formula; space group; method; result
CsSr3Nb8O16; P-1, triclinic; r2SCAN meta-GGA; "density 5.87 g/cm³; energy above competing phases 2 meV/atom; cohesive energy 6.49 eV/atom; states at Fermi level 0.08 per eV per atom"
CdZn3; P63/mmc; r2SCAN+rVV10; formation energy 0.07 eV/atom
LaHf2N3; P-3m1, trigonal; r2SCAN meta-GGA; "surface energy of the lowest termination of the easiest face 1.40 J/m²; work function of the lowest termination of the easiest face 1.87 eV"
Ag3ThO4; Pm-3n, cubic; r2SCAN meta-GGA; formation energy -1.28 eV/atom